Compound	Space group	System	Method	Result
TiWO5	Amm2	biaxial ε∥ = +0.75%, (100) plane	DFT (PBE)	largest O–ligand distance in the first coordination shell 2.033 angstrom; (100) out-of-plane strain -0.087 %
Ru3MnO8	C2/m	+1.5% biaxial strain in the (001) plane	DFT (PBE)	largest O–ligand distance in the first coordination shell 2.012 angstrom; (001) out-of-plane strain -2.097 %